Simulation summary

formula & symmetry & system & method & remark & result & measured \\
\hline
CdSn3O4 & - & Al_Sn (site 1 of 2) in a sheet, x_Al = 16.7% & PBE+D3(BJ) & doubtful: the average over energy may be far from the value at the Fermi level itself, and can even change the other way & density of states within about 0.4 eV of the Fermi energy 0.176 states/eV per atom & - \\
galena (lead monosulfide) & Fm-3m & (110)-oriented surface, film thickness 4.2 Å & LDA & - & electron affinity 3.4 eV & PbS (Fm-3m): electron affinity 4.6 eV (300 K) \\
Pt2SSe2Te & Cm & Te_Pt^{0} (next to 1 S, 3 Se and 2 Te), 36-atom cell, chemical potentials of the pure elements & PBE & doubtful: it includes the strain energy of another functional's geometry & energy of formation 2.1 eV & - \\
Mg2HgZn2Te5(11-20) surface & R3m & film thickness 9.1 Å & PBE & - & electron affinity 3.9 eV & - \\